DFT results

Task: estimate the r²SCAN+rVV10 result for the (1 0 0) surface plane of C₈H₉CoNO₆ in #2 (top layer H (out of CH), then O, H, H, O, H, HN, O, CoH, C (out of CH) and HO).
Answer: outer atoms move out from slab middle (H) -0.51 Å

Q: What does r²SCAN give for the (001) surface of BaVO3Cl in Pnma (ending in O over BaO2)?
A: The outer atoms move out from slab middle (O) is -0.03 Å.

Task: estimate the r²SCAN result for the (0 0 1) surface plane of reidite (ZrSiO₄) (top layer 2 O, then ZrSi).
Answer: outer atoms move out from slab middle (O) 0.02 Å

Q: What does r²SCAN give for the (112̄0) surface plane of BaSeF₆ in #166 (top layer 2 F, then BaSeF₂)?
A: The outer atoms move out from slab middle (F) is 0.06 Å.

Q: What does r²SCAN+rVV10 give for the (1 0 0) surface plane of Y₃GaS in #63 (top layer Y₃GaS, then Y₃GaS)?
A: The outer atoms move out from slab middle (S) is 0.12 Å, the outer atoms move out from slab middle (Y) is -0.10 Å and the outer atoms move out from slab middle (Ga) is -0.30 Å.

Task: estimate the r²SCAN result for the (1 0 1) surface plane of LaIr₂Ge₂ in #129 (top layer half a layer of La, then IrGe).
Answer: outer atoms move out from slab middle (La) -0.34 Å

Q: What does r²SCAN+rVV10 give for the (001) surface of Ba3Bi2Se6 in C2/m (ending in half a plane of Se over Bi)?
A: The outer atoms move out from slab middle (Se) is -0.03 Å.

Q: What does r²SCAN give for the (0 0 1) surface plane of scheelite-type SrWO₄ (top layer 2 O, then SrW)?
A: The outer atoms move out from slab middle (O) is -0.08 Å.

Task: estimate the r²SCAN result for the (111) surface of MgAg2Ga in Fm-3m (ending in half a plane of Mg over Ag).
Answer: outer atoms move out from slab middle (Mg) -0.21 Å

Task: estimate the r²SCAN+rVV10 result for the (1 1 0) surface plane of Ba₂SnS₄ in #40 (top layer S, then S and S).
Answer: outer atoms move out from slab middle (S) -0.21 Å

Q: What does r²SCAN+rVV10 give for the (0 1 0) surface plane of C₁₄H₂₈Cu₂O₂₀ in #2 (top layer H (out of HO), then H, H (out of H₂O), HO (out of H₂O), O (out of HO) and H)?
A: The outer atoms move out from slab middle (H) is -0.93 Å.

Task: estimate the r²SCAN result for the (0001) surface plane of Rh₃PdIn₄ in #166 (top layer half a layer of Pd, then In).
Answer: outer atoms move out from slab middle (Pd) -0.35 Å

Task: estimate the r²SCAN+rVV10 result for the (1 0 0) surface plane of SrGeS₃ in #12 (top layer Sr, then 2 S).
Answer: outer atoms move out from slab middle (Sr) -1.40 Å

Q: What does r²SCAN give for the (1 1 0) surface plane of LaNiBN in #129 (top layer half a layer of Ni, then LaBN)?
A: The outer atoms move out from slab middle (Ni) is -0.31 Å.

Task: estimate the r²SCAN+rVV10 result for the (100) surface of BaP4Te2 in Pnma (ending in Te over Ba).
Answer: outer atoms move out from slab middle (Te) 0.01 Å

Q: What does r²SCAN give for the (1 0 0) surface plane of Mo₂IrB₂ in #58 (top layer Mo, then IrB₂)?
A: The outer atoms move out from slab middle (Mo) is -0.13 Å.

Q: What does r²SCAN give for the (1 0 1) surface plane of Ba₂SrWO₆ in #87 (top layer half a layer of Sr, then O)?
A: The outer atoms move out from slab middle (Sr) is -0.16 Å.

Task: estimate the r²SCAN result for the (1 1 0) surface plane of novgorodovaite (Ca₂(C₂O₄)Cl₂·2H₂O) (top layer Ca, then OH).
Answer: outer atoms move out from slab middle (Ca) -0.29 Å

Q: What does r²SCAN+rVV10 give for the (2 1 0) surface plane of zinc-blende MgTe (top layer half a layer of Mg, then Te)?
A: The outer atoms move out from slab middle (Mg) is -2.46 Å.

Q: What does r²SCAN give for the (0 1 0) surface plane of ZnBe₂Se₃ in #9 (top layer ZnBeSe, then Se)?
A: The outer atoms move out from slab middle (Zn) is -0.42 Å, the outer atoms move out from slab middle (Be) is -0.48 Å and the outer atoms move out from slab middle (Se) is 0.10 Å.

Q: What does r²SCAN+rVV10 give for the (001) surface of Sr6Bi2AsP in P21/c (ending in half a plane of Sr2Bi2 over 2 Sr)?
A: The outer atoms move out from slab middle (Sr) is 0.00 Å and the outer atoms move out from slab middle (Bi) is -0.27 Å.

Task: estimate the r²SCAN result for the (0 0 1) surface plane of La₂Si₃O₉ in #12 (top layer half a layer of O, then 2 O and Si).
Answer: outer atoms move out from slab middle (O) -0.33 Å

Q: What does r²SCAN give for the (0 1 0) surface plane of HfZr₂NiIr₂Ga₃ in #38 (top layer Zr, then Ir)?
A: The outer atoms move out from slab middle (Zr) is -0.21 Å.

Q: What does r²SCAN give for the (0 0 1) surface plane of KAsOF₄ in #14 (top layer 2 F, then KF)?
A: The outer atoms move out from slab middle (F) is -0.01 Å.